AmCl3 (P63/m), (0001) surface, 8.2 Å film / HSE06 (remark: doubtful: it includes the strain energy of another functional's geometry) / surface formation energy 0.14 J m-2
V-phase AlSc2Si2 / BLYP / density of electronic states g(E) within roughly 0.2 eV on either side of the Fermi level 0.330 states/eV per atom
WNb2Si2 (No. 127) / SevenNet-0 (machine-learned potential) (remark: without LO-TO splitting) / top zone-centre optical mode 396 1/cm
WNb5C2N4 (No. 44), titanium substituting for niobium (site 1 of 3), 1-in-10 replacement / HSE06 / density of electronic states g(E) within roughly 0.4 eV on either side of the Fermi level 0.309 states/eV per atom
AlCuNiIr(110) surface (No. 216), 4.1 Å slab / BEEF-vdW / vacuum work function 4.99 eV
zinc(II) bromide(110) surface (No. 122), 6.1 Å slab / HSE06 / surface formation energy 0.18 J m-2
titanium monoaluminide (No. 51) / HSE06 / density of electronic states g(E) within roughly 0.4 eV on either side of the Fermi level 0.702 states/eV per atom
SnHfMg2O6 (No. 146), lutetium substituting for hafnium, 1-in-4 replacement / r2SCAN-L / total spin magnetic moment of the cell 1 μ_B / maximum site-projected spin moment 0.088 μ_B
caesium auride oxide(10-10) surface (No. 194), 6.7 Å slab / r2SCAN / calculated smallest direct gap 1.746 eV
SnGaAu3(001) surface (No. 11), 8.6 Å slab / AM05 (remark: doubtful: it includes the strain energy of another functional's geometry) / surface formation energy 0.89 J m-2
SnGe6Si (I-4), As substituting for Ge (site 2 of 3), 1 in 24 / r2SCAN+rVV10 (remark: doubtful) / energy of substitution 0.44 eV
Fe3As(0001) surface (No. 194), 6.3 Å slab / BEEF-vdW (remark: doubtful: it includes the strain energy of another functional's geometry) / surface formation energy 1.41 J m-2
Pd2Pt5Fe5, (100) thin film, film thickness ~12 Å, plane indexed on the ordered lattice, Co replacing the outermost Fe atoms / HSE06 / calculated electronic band gap 0.00 eV
La2GeI2 (No. 166), 2D form, number of layers: 1 / MACE-MPA-0 (machine-learned potential) (remark: doubtful: it includes the strain energy of another functional's geometry) / formation energy -1.40 eV per atom
In4AlAs3Sb2 (R3m) / PET-OMat-S (machine-learned potential) / cell volume per atom 31.1 Å³ per atom
MnPdP (P4/nmm), (100) surface, 9.1 Å film / LDA / density of electronic states g(E) within roughly 0.2 eV on either side of the Fermi level 0.727 states/eV per atom / spin polarisation of the electronic states near the Fermi level -5.45 % / maximum site-projected spin moment 3.160 μ_B
Ga2Cu3Pd4(10-10) surface (No. 164), 10.9 Å slab / HSE06 / vacuum work function 4.46 eV
Sn12CuAu6 (No. 148) / r2SCAN / formation energy -0.04 eV per atom
Cs2BrClF2 (No. 107), neutral vacant fluorine site (next to 1 Cl and 5 Cs), supercell of 30 atoms / r2SCAN / mean outward NN displacement Δr around the defect -0.063 Å / largest displacement of a host atom 1.198 Å
ordered AgInTe1.5Se0.5 (No. 7) / HSE06 / mass density 5.763 g/cc / mean NN distance 2.703 Å / lattice constant a 7.387 Å / unit-cell parameter b 7.811 Å / c lattice constant 11.64 Å / lattice parameter β (conventional cell) 128.9 deg
hexagonal La2O3 (P-3m1), Eu substituting for La, 1 in 18 / DD-r2SCANH / calculated E_gap (HOMO-LUMO) 4.381 eV / total spin magnetic moment of the cell 6 μ_B / maximum site-projected spin moment 5.981 μ_B
LiNbO3-type zinc metatitanate, rhodium substituting for zinc, 1-in-8 replacement / vdW-DF2 (remark: doubtful: it includes the strain energy of another functional's geometry) / energy of substitution 2.62 eV
KBa2BiO (P2/m), Cl substituting for O, 1 in 6 / HSE06 / calculated widest DOS gap near the Fermi level EF 0.706 eV / calculated E_gap (HOMO-LUMO) 0.000 eV
Sn2AuPd8 (No. 2), gallium substituting for tin, 1-in-6 replacement / PBEsol / energy of substitution -0.07 eV
Ti3LaBa2O9 (No. 10), molybdenum substituting for titanium (site 2 of 2), 1-in-6 replacement / r2SCAN+D3(BJ) / density of electronic states g(E) within roughly 0.4 eV on either side of the Fermi level 0.152 states/eV per atom / spin polarisation of the electronic states near the Fermi level -49.41 % / total spin magnetic moment of the cell 2 μ_B / maximum site-projected spin moment 1.392 μ_B
ZnBeS2(110) surface (No. 122), 7.2 Å slab / HSE06 / calculated electronic band gap 4.33 eV
CdLiPSe4(100) surface (No. 82), 12.4 Å slab / LDA / CBM depth below vacuum 3.93 eV
HfGe5N8 (No. 166), phosphorus substituting for nitrogen (next to 4 Ge), 1-in-16 replacement / LDA / calculated widest DOS gap near the Fermi level EF 0.271 eV / calculated E_gap (HOMO-LUMO) 0.271 eV
Ta2Co3Ru (R-3m) / PBEsol / cell volume per atom 12.9 Å³ per atom
Ti2Se3 (No. 148), neutral hydrogen in an interstitial position, supercell of 30 atoms / r2SCAN / largest displacement of a host atom 0.309 Å
Al2CuNiLa(100) surface (No. 129), 10.6 Å slab / r2SCAN / mean NN distance 2.559 Å / film thickness (nucleus to nucleus) 8.781 Å / shortest interatomic contact 2.379 Å
SnGe3 (Imm2), (010) surface, 13.7 Å film, hydrogen-capped / r2SCAN / density of electronic states g(E) within roughly 0.2 eV on either side of the Fermi level 0.022 states/eV per atom / γ (relative to bulk and molecular H2) 0.296 J m-2